{"formula": "ZrSe2S", "sg": "P21/m, no. 11", "xc": "r2SCAN+rVV10", "Pugh's ratio B/G": 1.94, "P-wave velocity VP [km s⁻¹]": 3.54, "transverse sound velocity [km s⁻¹]": 1.95, "Debye velocity [km s⁻¹]": 2.18, "Debye temperature [K]": 226, "lower limit of lattice thermal conductivity [W/m·K]": 0.51}
{"formula": "RbKPuBr6", "sg": "Cc, no. 9", "xc": "r2SCAN+U", "site-projected magnetic moment of Pu [μ_B]": 4.03}
{"formula": "Tb2GeTaN5", "sg": "Cmc21, no. 36", "xc": "r²SCAN", "atomic volume [Å3/atom]": 12.1}
{"formula": "LaPt3Cu2", "sg": "P6/mmm, no. 191", "xc": "r²SCAN", "electric field gradient (EFG) Vzz at lanthanum nuclei [×10²¹ V/m²]": 6.74, "La quadrupolar asymmetry parameter ηQ": 0.00, "unsigned quadrupole coupling constant (QCC) of La [MHz]": 33.6, "highest La NQR frequency [MHz]": 7.19, "electric field gradient (EFG) Vzz at copper nuclei [×10²¹ V/m²]": -5.87, "Cu quadrupolar asymmetry parameter ηQ": 0.00}
{"formula": "Li3Sc2TiS6", "sg": "C2/m", "xc": "r²SCAN", "electron effective mass at 15° from the a axis [m₀]": 0.57, "electron effective mass along b [m₀]": 1.1, "me* (15° from c*) [m₀]": 1.2}
{"formula": "SrRhO3", "sg": "Pnma", "xc": "r²SCAN", "nearest-neighbour bond length d(Rh–O) [Å]": 2.00, "nearest-neighbour bond length d(Sr–O) [Å]": 2.44}
{"formula": "Pt3Ge4", "sg": "R-3m, no. 166", "xc": "r²SCAN", "average Bader charge of Pt [e]": -0.80, "average Bader charge of Ge [e]": 0.60}
{"formula": "MgAgGa4", "sg": "P2/m, no. 10", "xc": "r²SCAN", "nearest-neighbour bond length d(Ag–Ga) [Å]": 2.81, "closest Ga–Ga contact distance [Å]": 2.84, "nearest-neighbour bond length d(Mg–Ga) [Å]": 2.93}
{"formula": "La3RuZn", "sg": "P-1, no. 2", "xc": "r²SCAN", "La 5d PDOS per atom integrated over occupied states": 2.3, "EF-referenced center of mass of the occupied La 5d partial DOS [eV]": -1.60, "La 4f PDOS per atom integrated over occupied states": 0.2, "EF-referenced center of mass of the occupied La 4f partial DOS [eV]": -1.48, "Ru 4d PDOS per atom integrated over occupied states": 7.4, "EF-referenced center of mass of the occupied Ru 4d partial DOS [eV]": -2.17}
{"formula": "ScPt6Al", "sg": "P4/mmm, no. 123", "xc": "r²SCAN", "electronic density of states N(EF) with SO coupling [per eV per atom]": 0.67, "E_coh with spin-orbit coupling [eV/atom]": 5.70}
{"formula": "Nb3V8Sn", "sg": "P3m1", "xc": "r²SCAN", "electronic density of states at the Fermi level N(EF) [per eV per atom]": 0.86}
{"formula": "K2MnI2Br4", "sg": "C2/m, no. 12", "xc": "r2SCAN+U+rVV10", "atomic volume [Å3/atom]": 32.2}
{"formula": "NdMoBO6", "sg": "P21/c, no. 14", "xc": "r2SCAN shifted to the HSE06 gap", "refractive index along the b axis at 589 nm": 2.05, "principal index of refraction at λ = 589 nm with vibration direction 37° from c": 2.05, "real part of the refractive index at 589 nm with the electric field 10° off the a axis": 2.06}
{"formula": "MgPd4Cu", "sg": "C2/m, no. 12", "xc": "r²SCAN", "bulk modulus B [GPa]": 150}
{"formula": "Cr2FeNi", "sg": "Pmmm, no. 47", "xc": "r²SCAN", "electric field gradient (EFG) Vzz at iron nuclei [×10²¹ V/m²]": 0.81, "Fe quadrupolar asymmetry parameter ηQ": 0.17, "electric field gradient (EFG) Vzz at nickel nuclei [×10²¹ V/m²]": -2.64, "Ni quadrupolar asymmetry parameter ηQ": 0.26, "unsigned quadrupole coupling constant (QCC) of Ni [MHz]": 10.3, "highest Ni NQR frequency [MHz]": 5.22}
{"formula": "C24H24FeN6O2Se2", "sg": "P-1, no. 2", "xc": "r2SCAN+rVV10", "NV (300 K) [cm^-3]": 3.7e+20, "spacing between the uppermost valence band and the next one of like spin [eV]": 1.74, "energy separation between the spin-up and spin-down valence-band maxima [eV]": 1.56}